Computed values

Crystal, Symmetry, System, Theory, Remark, Result
aqueous reaction with reactants H₂O and SiH(OH)(PH₂)(SiH₃) and products Si(OH)₂(PH₂)(SiH₃) and H₂, -, "1 molar in pure water, molecules treated as undissociated, explicit solvent omitted", DLPNO-CCSD(T)/CBS//B3LYP-D4 plus ωB97M-V/SMD solvation, checked against only a few measurements, Gibbs energy of reaction at 25 °C -77.6 kJ/mol
gas-phase dissociative electron attachment e⁻ + WF5(OSiMe3) → WF5 + OSiMe3⁻, -, -, r2SCAN-D4//ωB97X-D3(BJ), not checked against measurements, thermochemical threshold energy at 0 K 2.11 eV
alpha-quartz SiO2, P3221, "C on Si's site next to N on O's site, charge 0, spin 1/2, about C1 symmetry, nucleus: Si with 3 O at 1.61 to 1.62 Å and 1 N at 1.74 Å, 1.74 Å from the atom with the most spin", HSE06, the isotropic part lacks core polarization, principal ²⁹Si hyperfine value (smallest in size) 38.2 MHz; principal ²⁹Si hyperfine value (middle in size) 40.6 MHz; principal ²⁹Si hyperfine value (largest in size) 41.8 MHz
NiAl, Pm3̄m, "isotropic in-plane tensile strain, (111) orientation, out-of-plane lattice spacing optimized", r²SCAN, -, biaxial modulus (at small strain) 399 GPa
gas-phase dissociative ionization e⁻ + Si(OH)3(OMe) → Si(OH)2(OMe)⁺ + OH + 2 e⁻, -, -, r2SCAN-D4//ωB97X-D3(BJ), not checked against measurements, thermochemical threshold energy at 0 K 12.22 eV
gaseous Ni(OH)2, -, name: dihydroxonickel, ωB97X-D3(BJ), -, zero-point energy 0.694 eV; lowest harmonic wavenumber 126 cm-1; highest harmonic wavenumber 3951 cm-1
clean monoclinic ZrO₂(001) slab, -, surface Zr atom (bonded to 6 O; 1.1 Å below the surface's top heavy atom; one of 4 alike), HSE06 ΔSCF on r2SCAN+rVV10 geometries, "its lab check passed, but had no case like this; the surface is metastable, as it has a lower form; less sure for a transition metal in a compound", core-level Zr 3d5/2 binding-energy shift (relative to the substrate's own line) -0.15 eV
Si₃N₄, -, "PKA on the N sublattice, single run in a 182-atom β-Si₃N₄ supercell at 0 K, primary knock-on atom on a threefold axis with 3 Si nearest neighbours, launched with 17.2 eV roughly 3° off [0001], 87° from head-on with one of them, on a line missing the N atom 2.9 Å ahead by 0.1 Å", r²SCAN, not checked against measurements, energy stored in the relaxed damage 10.86 eV
OH-terminated amorphous HfO₂ (6.7 OH nm⁻²), -, "reaction [C6H13S]* + Hf(NMe2)4 → NMe2* + [C6H13S]Hf(NMe2)3 (Hf(NMe2)4 = tetrakis(dimethylamido)hafnium) at a full inhibitor layer of hexanethiol (bound by HexSH + OH* → C6H13S* + H2O; 4.2 per nm²), supercell area 1.19 nm², p_gas = 10 Pa", transition-state theory on r2SCAN+rVV10, "not checked against measurements; from a constrained structure, not a true saddle; in the adsorbed product the ligand only bridges to the surface; one patch of a glass that a learned potential made; the constraint may raise the top; the products lie above the transition state; the separated products may be too high; with estimated vibrations", "log10 of the net rate per site in s⁻¹, ignoring competing reactions (150 °C) -24.3; log10 of the net rate per site in s⁻¹, ignoring competing reactions (250 °C) -21.2; log10 of the net rate per site in s⁻¹, ignoring competing reactions (350 °C) -19.1"
the gas-phase dissociative ionization e⁻ + SCl → S⁺ + Cl + 2 e⁻, -, -, CCSD(T)//ωB97X-D3(BJ), not checked against measurements, thermochemical threshold energy at 0 K 13.05 eV
bare Mo(110) versus amorphous SiO2 with 4.1 OH per nm², -, "initial uptake of triethylaluminium after the inhibitor aniline (100 Pa; a layer with a one-molecule gap in each cell wherever it stays), precursor at 10 Pa", transition-state theory on optB88-vdW//r2SCAN+rVV10 (no better than guessing on published processes), "r2SCAN+rVV10 missed its lab check on sticking probabilities; first steps on ideal surfaces, not a film's selectivity; one patch of a glass that a learned potential made; the slab has a lower form; this approach missed its lab check on selectivity; uptake on Mo(110) may be too high", log10 of the uptake rate on Mo(110) over that on SiO2 (150 °C) 0.0
amorphous InGaZnO₄ with a surface OH density of 6.9 nm⁻², -, "O atom (in HMoO3; bonded to Mo, and to Ga of the surface) of the adsorbed product of the step O-MoO2Cl* + H2O → O-MoO2(OH)* + HCl (earlier: MoO2Cl2 binds at O-H and loses Cl as HCl), coverage 0.86 × 10¹⁴ cm⁻²", r2SCAN on r2SCAN+rVV10 geometries, "one small patch, and a learned potential made the glass; the surface is metastable, as it has a lower form; the product may have lower forms", "Bader charge of O (ground state) -0.97 e; Bader charge of O (with the core hole, counting its charge) -0.62 e; adsorbate's gain of Bader electrons with the core hole (which overstates the charge transfer) 0.32"